At the r2SCAN level, LiMgSc5V2N8 (space group No. 160) shows an energy of formation of -1.6 eV per atom. According to r2SCAN, the (11-1) surface of barium manganese oxide Ba2Mn2O5 (space group No. 5) (remark: may be polar) has a surface energy of 1.0 J/m². According to PBEsol, the nickel ruthenium antimonide Ni3RuSb3 (space group No. 4) has a volume of 16 Å³ per atom. At the r2SCAN level, the thallium yttrium niobium oxide TlYNbO2 (space group No. 139) shows a volume of 17 Å³ per atom.